Computed values

amorphous phase of WO<sub>3</sub>, reaction W-O + H2O → W-OH + H-O of one molecule with one W-O bond, at one 1.83 Å bond picked as typical, with the attacked W bonded to 6 O, and the leaving O to 2 W at an angle of 112° to the bond by PBE0-D3(BJ) on r2SCAN+rVV10 geometries (remark: barely checked against measurements; a learned potential made the glass; other bonds change too; its cells are open ones, with large voids; probably about 0.2 eV too low, to judge by coupled cluster on molecules; the search is unsure in glasses with a metal; includes the molecule's move from another atom, where it may react more easily; the attacked bond doesn't fully break) → barrier height from the molecule's lowest-energy configuration adjacent to the bond 1.76 eV
amorphous Ga-Zn mixed oxide with a molar Ga-to-Zn ratio of 1:2, O atom (bonded to 4 Zn; 3.16 Å from the defect) at an O vacancy holding one H (charge -1; as H on metal; the missing O was bonded to 4 Zn; nearest metals Zn at 1.8 Å, Zn at 1.8 Å, Zn at 2.0 Å, Zn at 2.2 Å and Ga at 3.1 Å) by LAK on r2SCAN geometries (remark: such values missed their lab check; a learned potential made the glass; it may ionize in a larger cell; metals trap two of the electrons, and in HSE06 such forms are almost never as stable as charge +1) → ¹⁷O quadrupolar coupling constant C_Q -2.47 MHz
2H-WSe<sub>2</sub>, P incorporated on the Se sublattice, 2H polytype, at the measured lattice, charge 0, C3v symmetry, local vibrational mode: the 2nd highest of 2, mainly a stretch of W-P, degenerate by GGA-PBEsol → harmonic frequency ω 340 cm-1
gas-phase protolysis of the rhodium amidinate Rh(Me-amd)(CO)<sub>2</sub> by N<sub>2</sub>H<sub>4</sub> to give Rh(NH<sub>2</sub>NH)(CO)<sub>2</sub> + HMe-amd, HMe-amd: N,N'-dimethylacetamidine, Me-amd: N,N'-dimethylacetamidinate by r2SCAN-D4//ωB97X-D3(BJ) (remark: the same calculation in ωB97M-V missed its lab check on activation energies; the saddle lies below the separated products) → activation enthalpy ΔH‡ at 298 K for the singlet pathway from isolated reactants -37.5 kJ mol⁻¹
the aqueous cleavage of the Ga-P bond of GaCl2(H2O)-PH2 (a cluster model of GaP) by HF, 3 further explicit waters, etchant at 1 mol/L, an alternative to the lowest path found, a path on which the metal first binds the new group by r2SCAN-D4/SMD//B3LYP-D4 (remark: this method missed its lab check; the metal has fewer neighbors than in many solids, so may react far more easily than its film; the metal may hold too few waters; ωB97M-V's barriers on metals are below measured ones) → free energy of activation ΔG<sub>act</sub> (25 °C, max. rise from reactants or any prior minimum) 35.4 kJ mol⁻¹
amorphous In-Zn mixed oxide with a molar In-to-Zn ratio of 1:2, O atom (bonded to 3 In; 2.44 Å from the defect) at interstitial H (charge -1; as a hydroxyl; nearest metals Zn at 2.3 Å, Zn at 2.4 Å, In at 2.8 Å, Zn at 3.0 Å and In at 3.0 Å) by r²SCAN (remark: such values missed their lab check; a learned potential made the glass; it may ionize in a larger cell; metals trap two of the electrons, and in HSE06 such forms are almost never as stable as charge +1) → ¹⁷O quadrupolar coupling constant C_Q 5.79 MHz, quadrupole asymmetry parameter η 0.10
hydrolysis of the Ti-O bond of TiF<sub>3</sub>-OSi(OH)<sub>3</sub> under acidic conditions with H<sub>3</sub>O⁺ in aqueous solution (cluster model of a silicate of Ti), 3 further explicit waters, etchant at 1 mol/L, hydrolysis by PBE0-D3(BJ)/SMD//B3LYP-D4 (remark: this method missed its lab check; includes the metal's uptake of water; the metal may hold too few waters; forms with a further bridge, which can be much lower, were left out) → G(reactant complex) − G(separated reactants) at 25 °C -2.7 kJ mol⁻¹, free energy barrier to Ti–O bond breaking measured from the isolated reactants at 25 °C 45.4 kJ mol⁻¹, relative Gibbs energy of the post-reaction complex (25 °C, separated reactants as zero) 2.0 kJ mol⁻¹
gaseous SiCl2(AsH3), name: (arsine)dichlorosilicon by binary-encounter-Bethe (BEB) theory on G0W0 levels//ωB97X-D3(BJ) (remark: not checked against measurements) → total ionisation cross section σ<sub>ion</sub> for 10 eV electrons 0.321 Å², total ionisation cross section σ<sub>ion</sub> for 12 eV electrons 1.13 Å², total ionisation cross section σ<sub>ion</sub> for 15 eV electrons 3.49 Å², total ionisation cross section σ<sub>ion</sub> for 20 eV electrons 7.67 Å², total ionisation cross section σ<sub>ion</sub> for 30 eV electrons 12.8 Å², total ionisation cross section σ<sub>ion</sub> for 50 eV electrons 16.1 Å²
onefold-coordinated O dangling bond (one Si neighbour) near the interface of SiO<sub>2</sub> on Si(001), model 3, 5.3 Å into the amorphous SiO2 from interface 1, total charge 0, reaction: O-H + H′2 → O-H′ + HH′ by r²SCAN (remark: one path at one site in one model; the products have a lower arrangement; the same calculation in HSE06 missed its lab check) → E<sub>a</sub>,rev 2.82 eV, ΔE = E<sub>final</sub> − E<sub>initial</sub> -0.06 eV
PtAl<sub>2</sub> [Fm-3m, no. 225], Na incorporated on the Al sublattice, rich limits set by the pure elements or spontaneous vacancies, ignoring other compounds by optB86b-vdW on r2SCAN geometries (remark: not checked against measurements) → solution energy of Na under Pt-rich conditions, relative to bulk Na 0.51 eV, solution energy of Na under Al-rich conditions, relative to bulk Na 1.84 eV
the gas-phase protolysis WCl4I + HI → WCl3I2 + HCl by transition-state theory with Eckart tunneling on PBE0-D3(BJ)//ωB97X-D3(BJ) (remark: the same calculation in ωB97M-V missed its lab check on rates; strong spin-orbit coupling is left out) → log10 of the high-pressure-limit rate constant (cm³ molecule⁻¹ s⁻¹) at 100 °C -14.8, log10 of the high-pressure-limit rate constant (cm³ molecule⁻¹ s⁻¹) at 200 °C -14.5, log10 of the high-pressure-limit rate constant (cm³ molecule⁻¹ s⁻¹) at 300 °C -14.3, log10 of the high-pressure-limit rate constant (cm³ molecule⁻¹ s⁻¹) at 400 °C -14.2
Cl:Si<sub>0.5</sub>Ge<sub>0.5</sub>(100)-(2×1) with both atoms of every dimer singly Cl-terminated, O atom (in O3Ru; bonded to Ru) of reacted RuO4 (split into O2Ru (on Ge and Si), O (on Ge and Si) and O (on Si)), coverage 0.82 per nm² by r2SCAN+rVV10 (remark: one random arrangement of the alloy; other products may be lower) → length of the O–Ru bond 1.63 Å, z coordinate relative to the highest non-hydrogen atom of the slab without adsorbate 0.8 Å
amorphous Ga-Zn mixed oxide with a molar Ga-to-Zn ratio of 1:5, O atom (neighbours Ga at 1.88 Å (which has 4 O), Zn at 1.91 Å (4 O), Zn at 2.04 Å (5 O), Zn at 2.12 Å (5 O)), defect-free, quenched sample 3, 1 eV broadening, energy scale calibrated to ZnO's measured peak by r2SCAN with a full core hole (remark: not checked against measurements; a learned potential made the glass) → height of the only peak in the O K-edge absorption cross-section 1.15 Mb
A-La<sub>2</sub>O<sub>3</sub>, Fe incorporated on the La sublattice, charge +1, spin 3, about Cs symmetry, nucleus: O with 1 Fe at 1.92 Å and 3 La at 2.37 Å, 1.92 Å from the atom with the most spin by r2SCAN on HSE06 geometries (remark: in a test radical the isotropic part was over 25% off the all-electron value) → ¹⁷O Fermi contact term -11.8 MHz, anisotropic part b of the ¹⁷O hyperfine interaction (A∥ = a<sub>iso</sub> + 2b) -2.43 MHz
a free-standing (011) film of 8 cation layers cut from antipolar orthorhombic (Pbca) HfO2, indexed on a 10.0 × 5.2 × 5.0 Å cell, with 6 H2O taken up on each face per 72 Å² cell by r2SCAN+rVV10 (remark: not checked against measurements) → average Bader charge of surface H<sub>2</sub>O not bonded to any cation -0.01 e, mean surface M–(μ_1-H<sub>2</sub>O) distance 2.27 Å, average Bader charge of surface H<sub>2</sub>O bonded to 1 cation 0.02 e
cubic Y2O3 [Ia-3], Ge on Y's site next to interstitial O, charge +2, spin 1/2, on the Y site with 6 O at a mean 2.28 Å, about C1 symmetry, nucleus: O with 1 O at 1.44 Å, 1 Ge at 1.92 Å and 2 Y at 2.54 to 2.68 Å, part of the defect, 2.58 Å from the atom with the most spin by HSE06 → ¹⁷O HFC principal value A<sub>ii</sub> (lowest in magnitude) -2.90 MHz, ¹⁷O HFC principal value A<sub>ii</sub> (second largest in magnitude) -3.26 MHz, principal component of A(¹⁷O) with the largest absolute value -41.3 MHz, core spin-polarisation contribution to A<sub>iso</sub>(¹⁷O) 10.9 MHz
α-Ga<sub>2</sub>O<sub>3</sub> (R-3c) with Hf/(Hf+Ga) = 3.12% (1.3×10²¹ cm⁻³), periodic array of neutral dopants, at the undoped r2SCAN lattice, no spin-orbit coupling by HSE06 on r2SCAN geometries (remark: not checked against measurements) → impurity potential seen by electrons 1.31 eV from E<sub>C</sub> at a crystal momentum transfer of 0.70 Å⁻¹ (rms matrix element × V<sub>cell</sub>) 34 eV Å³
In-Ga-Zn oxide (amorphous, 3:2:1 metal atomic ratio), In atom (bonded to 6 O; 3.17 Å from the defect) at an O vacancy (charge 0; the missing O was bonded to 2 In, 1 Ga and 1 Zn; nearest metals Zn at 1.5 Å, Ga at 1.7 Å, In at 2.2 Å, In at 2.7 Å and In at 3.2 Å) by r²SCAN (remark: not checked against measurements; a learned potential made the glass; with the core hole its sign may differ) → In 1s binding energy shift in the initial-state approximation, relative to the In mean in the pristine film 0.59 eV, ΔE<sub>B</sub>(In 1s, initial state) with respect to the same site in the defect-free cell 0.00 eV
dissociation of adsorbed Zr(CH<sub>3</sub>) into Zr(CH<sub>2</sub>)* and H* on Al-terminated ZrAl<sub>3</sub>(110) (D0₂₃ structure) by optB88-vdW//rev-vdW-DF2 (remark: this method puts whole depositions too far uphill) → reaction energy for separately adsorbed reactants and products 0.19 eV
In-Ga-Zn oxide (amorphous, 5:1:6 metal atomic ratio), In atom (bonded to 5 O and 1 H; to 5 O without the defect; 2.19 Å from the defect) at an O vacancy holding one H (charge -1; as H on metal; the missing O was bonded to 3 In and 1 Ga; nearest metals In at 2.2 Å, In at 2.6 Å, Ga at 2.7 Å, In at 2.8 Å and In at 3.3 Å) by r²SCAN (remark: such values missed their lab check, which had only other elements; a learned potential made the glass; it may ionize in a larger cell; metals trap two of the electrons, and in HSE06 such forms are almost never as stable as charge +1) → ¹¹⁵In NMR quadrupolar coupling parameter C_Q 214 MHz, quadrupole asymmetry parameter η 0.70
α-cristobalite SiO2(101) with 4.9 single silanols per nm², band of the antisymmetric C-H stretch of CH2 bonded to C and N (2 modes per cell) at the reacting site after the step O-SiMe3* + SiH2(NEt2)2 → O-SiH2(NEt2)* + SiMe3(NEt2) (earlier: SiMe3(NMe2) binds at O-H and loses NMe2 as HNMe2), 1.6 nm² cell by GGA-PBEsol (remark: such values missed their lab check in r2SCAN+rVV10; the product may have lower forms) → intensity-weighted harmonic frequency ΣI_iω_i/ΣI_i 2979 cm-1
In-Ga-Zn oxide (amorphous, 5:1:3 metal atomic ratio), H atom (neighbours In at 1.84 Å (which has 4 O), In at 1.91 Å (5 O); nearest O at 2.52 and 2.77 Å) at an O vacancy with one H 2.4 Å away (charge 0; as H on metal; the missing O was bonded to 2 In, 1 Ga and 1 Zn; the metals nearest to the vacant site are In at 2.0 Å, In at 2.0 Å, In at 2.6 Å, In at 3.3 Å and Ga at 3.5 Å) by HSE06 on r2SCAN geometries (remark: not checked against measurements; a learned potential made the glass; the structure isn't a minimum in HSE06; it may ionize in a larger cell; this form is never the stable one in HSE06) → ¹H isotropic hyperfine coupling constant 24.2 MHz, ¹H hyperfine coupling tensor principal component (smallest in magnitude) 22.6 MHz, ¹H hyperfine interaction along the principal axis of second-strongest coupling 22.9 MHz, largest-magnitude principal value of the ¹H hyperfine tensor 27.2 MHz
bulk ZnSe (F-43m) in which 3.12% of the selenium sites are occupied by bromine (impurity density 6.9×10²⁰ cm⁻³), periodic array of neutral dopants, at the undoped r2SCAN lattice, no spin-orbit coupling by HSE06 on r2SCAN geometries (remark: this method missed its lab check) → computed electron-induced band gap change in the pristine host (jellium model, equal carrier density) -0.075 eV
clean Ni(111), reaction N2H4 → NHNH2* + H* (dissociative adsorption), 0.83 nm² cell by transition-state theory on rev-vdW-DF2//r2SCAN+rVV10 (remark: r2SCAN+rVV10 missed its lab check on barriers) → log10 of the number of barrier crossings per second per free site from the gas at 1 Torr, 300 °C 4.4, log10 of the number of barrier crossings per second per free site from the gas at 1 Torr, 400 °C 3.9, log₁₀ of the first-order rate constant for reaction from the adsorbed state, in s⁻¹, at 100 °C 2.3, log₁₀ of the first-order rate constant for reaction from the adsorbed state, in s⁻¹, at 200 °C 4.5, log₁₀ of the first-order rate constant for reaction from the adsorbed state, in s⁻¹, at 300 °C 6.0, log₁₀ of the first-order rate constant for reaction from the adsorbed state, in s⁻¹, at 400 °C 7.0